First-principles data

PBE+D3(BJ) run on WSSe (Cm) finished: mean interatomic distance between tungsten and its 6 nearest neighbouring atoms = 2.472 angstrom
rev-vdW-DF2 run on Mo3WSe2Te6 (Pmm2) finished: mean interatomic distance between tungsten and its 6 nearest neighbouring atoms = 2.725 angstrom